Computed values

When the sodium mercury fluoride NaHg₄F₅ (space group P4/nmm) is calculated with PET-MAD, harmonic (on a structure that the potential relaxed and DFT didn't), the frequency of the softest zone-centre optic mode with a machine-learning interatomic potential (negative when imaginary) is -33 1/cm, the ω_max(Γ) (MLIP, no LO-TO splitting) is 421 1/cm, the lowest phonon frequency at cell-doubling wavevectors from a machine-learning potential (negative if imaginary) is -34 1/cm, the largest imaginary phonon frequency from a machine-learning potential (given as negative, 0 if none) is -34 1/cm and the maximum phonon frequency (machine-learning potential) is 421 1/cm.
We ran r2SCAN+rVV10 on Ba₂H₂Te (space group I4/mmm) and found that its density ρ is 5.08 g/cm³, its formation energy ΔEcp relative to the most competing phases is -8 meV atom⁻¹ and its cohesion energy is 3.58 eV/atom.